## normal spinel MgAl2O4, Co at an interstitial site (Co_{i}), in the growth that favours it most, with chemical potentials relative to the elements of 0 eV for Co
r²SCAN with HSE06 band edges results
remark: a lower state may be missing; the defect may not keep this charge in a larger cell; an unsure finite-size correction; not checked against measurements
defect formation energy of the +5 charge state for E_F at the valence band edge: -3.66 eV

## α-GaN, Fe on the Ga site adjacent to the N vacancy (Fe_{Ga}–V_{N}), net spin 5 μB at charge +3 and 4 μB at charge +2, in a metastable form at charge +3
HISS results
remark: this method missed its lab check
(+2/+3) triple donor level above the valence band: 0.08 eV
(+2/+3) triple donor level below the conduction band: 3.98 eV

## a-InGaO (In:Ga = 1:5), Ga atom (bonded to 4 O; to 5 O without the defect; 2.77 Å from the defect) at interstitial H (charge -1; as H on metal; nearest metals In at 1.8 Å, In at 2.0 Å, Ga at 2.8 Å, Ga at 2.8 Å and In at 3.2 Å)
HSE06 on r²SCAN geometries results
remark: such values missed their lab check; a learned potential made the glass; usually not the lowest form at this charge; includes a lasting rearrangement of the glass
⁷¹Ga quadrupolar coupling constant C_Q: -21.5 MHz

## zinc-blende SiGe (space group F-43m), B on Ge's site next to Sb on Si's site, an ordered alloy, charge 0, C3v symmetry
PBEsol at r²SCAN's lattice results
mean B–Si distance over 3 neighbors of the defect B atom in a 64-site cell with one k-point: 2.073 angstrom

## gas-phase formation of Pt(CH3O)2(CO)2 and HCl from Pt(CH3O)Cl(CO)2 and CH3OH by protonolysis
transition-state theory with Eckart tunneling on ωB97M-V//ωB97X-D3(BJ) results
remark: this method missed its lab check on rates; a lower saddle may exist
log10 of the reaction efficiency k/k_coll at 100 °C in the high-pressure limit: -13.3
log10 of the reaction efficiency k/k_coll at 200 °C in the high-pressure limit: -11.5
log10 of the reaction efficiency k/k_coll at 300 °C in the high-pressure limit: -10.4
log10 of the reaction efficiency k/k_coll at 400 °C in the high-pressure limit: -9.7

## perovskite BaTiO3 with 2 Pb for Ba in 8 formula units, one quasi-random cell, stress-free, space group Cm, pseudocubic axes a ≤ b ≤ c, single domain at 0 K and fixed strain
DFT (LDA) results
remark: the same calculation in r2SCAN+rVV10 missed its lab check; the cell is polar, so this may be a frozen ferroelectric's response
lowest principal value of the static dielectric constant κ: 48.5
middle principal value of the diagonalised static permittivity tensor: 247
static dielectric constant κ along the highest-permittivity principal axis: 312

## borophosphosilicate glass (Si28B6P4O75, B:P:Si = 3:2:14), reaction Si-O + HCl → Si-Cl + H-O of one molecule with one Si-O bond, at one 1.6 Å bond picked for a low product, with the attacked Si bonded to 4 O, and the leaving O to 1 B and 1 Si at an angle of 140° to the bond
rev-vdW-DF2 on r²SCAN+rVV10 geometries results
remark: barely checked against measurements; the glass is a bond-switching model; probably about 0.2 eV too low, to judge by coupled cluster on molecules
TS energy (relative to the isolated molecule and bare glass): 1.42 eV
energy barrier relative to the most stable pre-reaction complex at the bond: 1.72 eV

## near-interface Ga vacancy in a pseudomorphic Al0.25Ga0.75N/GaN(0001) heterostructure, 4.2 Å into the Al0.25Ga0.75N from interface 1, the Ga face, (0001), of GaN against Al0.25Ga0.75N, at a site bonded to 4 N
DFT (r2SCAN) results
remark: one site in one model; shallow levels aren't counted; the defect moves or rebonds away from this site
energetically favoured charge state with E_F at the top of the GaN valence band: 3 e
equilibrium charge state with E_F at the conduction band edge of GaN: -3 e

## monoclinic ZrO2, F on the O site adjacent to Ge on the Zr site (F_{O}–Ge_{Zr}), charge 0, spin 1/2, on the O site with 3 Zr at a mean 2.09 Å, about C1 symmetry, nucleus: O with 3 Zr at 2.11 to 2.19 Å, 2.43 Å from the atom with the most spin
hybrid DFT (HSE06) results
remark: this charge is never the stable one
PAW-sphere p spin population of the atom: 0.037 electrons

## Ni(N,N,N',N'-tetramethylethylenediamine)Cl2* + Al(C2H5)2* → Ni(N,N,N',N'-tetramethylethylenediamine)Cl* + Al(C2H5)2Cl* on Al-terminated Ni2Al3(10-11), tmeda: tetramethylethylenediamine
rev-vdW-DF2 results
Ni-Cl bond length in the transition state (breaking bond): 3.27 angstrom
chlorine-aluminum distance in the activated complex (bond being formed): 3.54 angstrom
abs(ν_imag) at the TS, rigid slab: 23 cm^-1
net QTAIM charge on the adsorbate in the transition state: -3.02 e
ΔZPE‡ (forward): 0.01 eV

## α-Al2O3 (space group R-3c), Mn on Al's site, net spin 3 μB at charge +1 and 4 μB at charge 0
HISS results
remark: a lower electronic state was found; such values missed their lab check
structural relaxation energy of the q = +1 state from the atomic positions of the q = 0 state: 1.49 eV
Huang–Rhys factor for lattice relaxation after the charge-state change 0 → +1, evaluated in charge state +1: 20
effective phonon energy at charge +1, +1/0 configuration coordinate: 68 meV
structural relaxation energy of the q = 0 state from the atomic positions of the q = +1 state: 1.63 eV
Huang–Rhys factor for lattice relaxation after the charge-state change +1 → 0, evaluated in charge state 0: 22
effective phonon energy at charge 0, +1/0 configuration coordinate: 67 meV

## sphalerite ZnSe, In on the Zn site adjacent to the Se vacancy (In_{Zn}–V_{Se}), charge +1, atom: Zn with 3 Se at 2.38 to 2.39 Å, 2.8 Å from the defect
r²SCAN ΔSCF results
remark: such values missed their lab check, which had only other elements
ΔE_B(Zn 2p) relative to the perfect crystal: 0.77 eV
initial-state contribution to the Zn 2p core-level shift relative to the perfect crystal: 0.79 eV
screening contribution to the Zn 2p binding-energy shift with respect to the pristine crystal: -0.02 eV

## bilayer of GaSe-type Ga2SSe (Se-Ga-Ga-S from the bottom) on GaS sliding from AbbA BaaB to AbbA CbbC stacking, sites lettered from the bottom, anions in capitals, strained to a common lattice
optB86b-vdW results
remark: not checked against measurements
a: 3.636 angstrom
change in electrostatic potential difference across the slab (vacuum above minus vacuum below): 2.3 mV
switchable 2D polarization (half the absolute change in out-of-plane dipole moment per unit area): 0.010 pC/m

## InAs (F-43m) with 6.25% of the In atoms replaced by Hg (1.1×10²¹ cm⁻³), periodic array of neutral dopants, at the undoped r2SCAN+rVV10 lattice, no spin-orbit coupling
LAK on r²SCAN geometries results
remark: the same calculation in HSE06 missed its lab check
blue shift of the absorption edge: 0.360 eV
free-hole optical mass m_opt: 0.508 mₑ
Drude plasma frequency: 1.74 eV

## protolysis reaction ScBr3(g) + CH3C(O)OH(g) → Sc(CH3C(O)O)Br2(g) + HBr(g)
PW6B95-D3(BJ)//ωB97X-D3(BJ) results
remark: the same calculation in ωB97M-V missed its lab check on transition metals' reaction enthalpies
ΔH_rxn at 298 K: -65.6 kJ mol⁻¹

## free-standing fluorite-type CeO2 (Fm-3m) nanosheet with (111) faces and 5 cation layers, in-plane lattice relaxed, with areas as cut, bare
one-shot HSE06 on r²SCAN+rVV10 orbitals and geometries results
remark: this method missed its lab check; the k-mesh can miss a band edge
ionisation energy from the bulk band edge (mean of both faces): 7.28 eV

## HfZrO4 (space group Pc), Al on the Zr site adjacent to Si on the Hf site (Al_{Zr}–Si_{Hf}), polar orthorhombic phase, Hf and Zr in alternate (001) planes, charge 0, spin 1/2, about C1 symmetry, nucleus: Hf with 7 O at 2.09 to 2.25 Å, 3.66 Å from the atom with the most spin
PBEsol on HSE06 geometries results
remark: a lower, rearranged state exists; the isotropic part lacks core polarization
Hf-177 isotropic HFCC: -8.69 MHz
¹⁷⁷Hf dipolar HFC A_dip (A∥ = A_iso + 2A_dip): 0.18 MHz

## triclinic Ge4SeS3 (space group P-1), Li on the Ge site (Li_{Ge}), an ordered alloy, on the 2i site with 3 S neighbours at a mean 2.44 Å
r²SCAN+rVV10 results
distance between Li and its nearest neighbor S in the -1 charge state: 2.41 angstrom
magnitude of the Li displacement from its lattice site for defect charge -1: 0.28 angstrom

## β-Si3N4(0001) with 6.0 NH2/nm² and 6.0 NH/nm², band of the bend of NH bonded to two Si (mixed with the rock of NH2 bonded to Si; the lower in wavenumber of 2 such; one mode per cell) at the reacting site before the step N-MoF5* + NH3 → N-MoF4(NH2)* + HF (earlier: MoF6 binds at N-H and loses F as HF; one surface proton had also moved), 1.5 nm² cell
r²SCAN+rVV10 results
remark: such values missed their lab check in r2SCAN+rVV10
ν̃_harm: 807 cm^-1

## oxygen interstitial close to the amorphous ZrO2/amorphous Al2O3 interface, 5.3 Å into the amorphous ZrO2 from interface 1, bonded to 3 Zr at charge +2, bonded to 3 Zr at charge -2
hybrid DFT (HSE06) results
remark: one site in one model; its depth differs with its charge
integrated spin density in charge state -1: 1 μB
O–Zr bond length, the shortest bond of the O atom, in charge state -1: 1.995 angstrom
IAO charge of the O atom, charge state -1: -0.70 e
largest local magnetic moment by Hirshfeld analysis, on O, charge state -1: 0.71 μB

## clean InP(111)A-(2×2) surface, neutral Sb atom on P's site, 1.80 nm² cell
r²SCAN+rVV10 results
Bader charge of the Sb atom (in the second atomic layer (a fourfold site)): -0.60 e
Bader charge of the Sb atom (in the second atomic layer (a threefold site)): -0.25 e
Bader charge of Sb in layer 4: -0.63 e
Bader charge of Sb in the sixth atomic layer: -0.59 e

## reaction Mo(C6H6)2* + O* → Mo(cyclo[CCHCHCHCHCH])(C6H6)* + OH* on Mo(111)
RPBE//rev-vdW-DF2 results
E_a relative to separately adsorbed reactants: 0.86 eV

## gas-phase silylation Cu(dmap)2 + SiH2Cl2 → Cu(SiHCl2)(dmap) + Hdmap, Hdmap: 1-dimethylamino-2-propanol, dmap: 1-dimethylamino-2-propoxide
transition-state theory with Eckart tunneling on ωB97M-V//ωB97X-D3(BJ) results
remark: not checked against measurements
log10 k at 100 °C (high-pressure limit, k in cm³ molecule⁻¹ s⁻¹): -23.0
log10 k at 200 °C (high-pressure limit, k in cm³ molecule⁻¹ s⁻¹): -21.6
log10 k at 300 °C (high-pressure limit, k in cm³ molecule⁻¹ s⁻¹): -20.6
log10 k at 400 °C (high-pressure limit, k in cm³ molecule⁻¹ s⁻¹): -19.9

## AlH(CH3) adsorbed on the mixed aluminum/iridium-terminated (110) face of IrAl already covered with 2.9 PF3 species per square nanometer, 1.02 nm² cell
optB88-vdW//rev-vdW-DF2 results
remark: the same calculation in rev-vdW-DF2 missed its lab check on clean surfaces; a bond is so stretched that an adsorbate may be little more than its pieces
ΔE_form with Al(s) and CH4(g) as reference states: -1.70 eV
adsorption energy relative to that on the clean surface (positive = destabilized): 0.14 eV

## added Pd atom in a-TiSi, relaxed from the largest voids, mean over sites
DFT (r2SCAN) results
remark: a learned potential made the glass
Bader charge of Pd at the saddle point of the lowest-barrier hop: -1.24 e
Bader atomic volume of Pd at the saddle point of the lowest-barrier jump: 19.5 Å3
magnetic moment of Pd at the saddle point of the lowest-barrier hop: 0 μB
nearest-neighbor distance of Pd at the saddle point of the lowest-barrier hop: 2.32 angstrom

## a-In–Ga–Zn–O with cation ratio In:Ga:Zn = 3:2:1, O atom (bonded to 2 In and 2 Ga; 2.61 Å from the defect) at an O vacancy holding one H (charge -1; as H on metal; the missing O was bonded to 2 In and 1 Ga; nearest metals Ga at 1.7 Å, In at 1.8 Å, In at 2.2 Å, Ga at 3.1 Å and Ga at 3.4 Å)
DFT (r2SCAN) results
remark: not checked against measurements; a learned potential made the glass; it may ionize in a larger cell; metals trap two of the electrons, and in HSE06 such forms are almost never as stable as charge +1; without the cell's charged background, about 0.2 eV higher per unit of positive charge; with the core hole its sign may differ
initial-state O 1s core-level shift (CLS) from the mean O binding energy in the defect-free film: 0.01 eV
initial-state contribution to the O 1s binding energy shift, referenced to the same atom with no defect present: -0.11 eV

## SiO2/4H-SiC(11-20), C atom (bonded to 1 H at 1.09 Å and 3 Si at 1.85 to 1.88 Å; bonded to the added H; 2.2 Å into the 4H-SiC from the interface) at a Si vacancy with added 2 H (charge -1; spin moment 1 μB; 2.1 Å into the 4H-SiC from the interface) in a stack
PBEsol ΔSCF on HSE06 geometries results
remark: atoms' shifts narrowly missed their lab check; one small model of the interface
contribution of initial-state effects to the carbon 1s XPS shift compared with the same atom without the defect: -0.89 eV
final-state term of ΔE_B(C 1s) relative to the same atom in the defect-free model: 0.25 eV

## diamond cubic Si, substitutional S dopant adjacent to a substitutional Te dopant (S_{Si}–Te_{Si}), charge +1, nearly C3v symmetry
HSE06 at r²SCAN's lattice results
mean S–Si distance over 3 neighbors of the defect S atom in a 64-site cell with one k-point: 2.292 angstrom

## initially bare Ru(10-10), after adsorbing 1.1 N per nm², 0.92 nm² cell
r²SCAN+rVV10 results
remark: r2SCAN+rVV10's magnetism here may be an artefact
Q_Bader (mean) of added N bound to 3 Ru: -0.90 e
average N–Ru bond length of added N bonded to 3 Ru: 1.926 angstrom

## a-InZnO (In:Zn = 5:1), Zn atom (bonded to 4 O; 3.96 Å from the defect) at an O vacancy holding two H (charge 0; as two H on metals; the missing O was bonded to 3 In; nearest metals In at 2.0 Å, In at 2.3 Å, In at 2.5 Å, Zn at 2.9 Å and In at 3.4 Å)
DFT (r2SCAN) results
remark: not checked against measurements; a learned potential made the glass; with the core hole its sign may differ
initial-state Zn 1s core-level shift (CLS) from the mean Zn binding energy in the defect-free film: -0.48 eV
initial-state contribution to the Zn 1s binding energy shift, referenced to the same atom with no defect present: -0.03 eV

## Si–Ge bond oxidation in SiH3-GeH3 (SiGe model cluster) by aqueous ClO⁻, 3 further explicit waters, etchant at 1 mol/L, one-step oxidation
B3LYP-D4/C-PCM results
remark: this method missed its lab check; only the oxidant's O transfer was searched, and its Cl transfer may be much faster; ωB97M-V's barriers for Ge and SiGe are far above those from measured etch rates
G(top) − G(bottom) at 25 °C for the two points that set the ωB97M-V barrier: 58.1 kJ mol⁻¹

## P on Si's site with added H near the interface of pseudomorphic Si0.5Ge0.5 on Si(001), 3.4 Å into the Si from interface 1
hybrid DFT (HSE06) results
remark: one site in one model; the passivant doesn't stay bonded at the defect; its depth differs with its charge
integrated spin density in charge state 0: 0.00 μB